First-principles data

compound  symmetry  functional  remark  ΔH$_{mix}$ relative to RbLiTe (P4/nmm) and RbLiSe (P4/nmm) [meV per atom]
tetragonal Rb$_{4}$Li$_{4}$Te$_{3}$Se  I4mm  mBEEF  -  7.972
Rb4Li4TeSe3  I4mm  SCAN  doubtful: it includes the strain energy of another functional's geometry  11.37